DFT results

compound, method, remark, "adsorption energy at the step's foot, from the free atom (negative if bound) [eV]"
isolated Co atom adsorbed at the B-type ledge of Ag(111) (triangular microfacet geometry), DFT (PBEsol), the same calculation in r2SCAN+rVV10 missed its lab check on metal adatoms, -3.546
"one Pt adatom at the A step of Hf(0001), the step with a square microfacet", DFT (PBEsol), the same calculation in r2SCAN+rVV10 missed its lab check on metal adatoms, -8.604
a single In adatom at a close-packed step of W(110), r²SCAN+rVV10, this method missed its lab check on metal adatoms; the slab's magnetism may be an artefact, -4.060
a single Sn adatom at an A step (with a square microfacet) of Pt(111), DFT (PBEsol), the same calculation in r2SCAN+rVV10 missed its lab check on metal adatoms, -6.110
isolated Ag atom adsorbed at the B-type ledge of Mg(0001) (triangular microfacet geometry), r²SCAN+rVV10, "this method missed its lab check on metal adatoms; the adatom is metastable, as it's lower once it enters or rearranges the surface", -3.029
"one W adatom at the A step of Os(0001), the step with a square microfacet", r²SCAN+rVV10, this method missed its lab check on metal adatoms, -8.438
a single Hf adatom at a close-packed step of Mo(110), RPBE, the same calculation in r2SCAN+rVV10 missed its lab check on metal adatoms, -6.403
a single Ni adatom at a close-packed step of Ni(100), r²SCAN+rVV10, this method missed its lab check on metal adatoms, -4.540